Within optB88-vdW//r2SCAN+rVV10, the reaction O-H* + ZrCp(NMe2)3 → O-Zr(C5H5)(NMe2)2* + HNMe2 (ZrCp(NMe2)3 = (cyclopentadienyl)tris(dimethylamido)zirconium) at a full inhibitor layer of butanethiol (bound by BuSH + OH* → C4H9S* + H2O; 3.3 per nm²) on a-HfO2 with an OH site density of 6.7 sites/nm² (1.19 nm² cell) (remark: not checked against measurements; a surface atom is drawn up, over an unknown barrier; one patch of a glass that a learned potential made) is found to have a final-state energy with products adsorbed, relative to reactants at infinite separation of -0.49 eV and an energy of the separated products relative to the separated reactants of -0.06 eV. Within transition-state theory on r2SCAN+rVV10, the reaction N-H* + Ru(tmm)(CO)3 → N-Ru(CO)3(tmm·H)* (Ru(tmm)(CO)3 = tricarbonyl(trimethylenemethane)ruthenium) on α-cristobalite SiO2(101) with 4.9 NH2 per nm² (1.63 nm² cell, gas at 10 Pa) (remark: this method missed its lab check on sticking probabilities; a lower path may exist; the slab has a lower form; the surface is metastable, as it has a lower form; with estimated vibrations) is found to have an Arrhenius activation energy for reaction from the adsorbed state (250 °C) of 1.08 eV, a log10 of the prefactor of the reaction from the adsorbed state in s⁻¹ at 250 °C of 12.3, a log10 of the surface reaction rate constant relative to the adsorbed state, k in s⁻¹, T = 250 °C of 1.9, a lg(k_rev/s⁻¹), T = 250 °C of 5.0 and a log10 of the forward rate per site in s⁻¹ at 250 °C, ignoring the reverse reaction of -6.4.